Computed values

* rubidium hexafluorozirconate (space group P3̄m1, No. 164): HSE theoretical direct gap E_g^dir 9.12 eV
* CsZnBO₃ (space group P2₁3, No. 198): r²SCAN m_e* 0.45 m₀
* TiNbS₆ (space group Pm, No. 6): HSE theoretical band-gap energy 0.67 eV
* PdZr₃S₆ (space group P31m, No. 157): r²SCAN ε(0) 26.7
* H₅IO₃ (space group Pc, No. 7): r2SCAN+D4 formation enthalpy -0.86 eV per atom
* Pd₂InAl (space group Fm3̄m, No. 225): GGA-PBEsol mass per unit volume 9.39 g/cc, density of states at the Fermi energy 0.32 per eV per atom
* Th₃SiC (space group Cmcm, No. 63): GGA-PBEsol PBEsol (∂P/∂T)_V at room temperature 2.00 MPa/K, magnitude of (∂P/∂T)_V at room temperature from PBEsol 2.00 MPa/K
* double perovskite Sr₂ScTaO₆ (space group P2₁/c, No. 14): r²SCAN magnetic moment per atom 0.00 μB per atom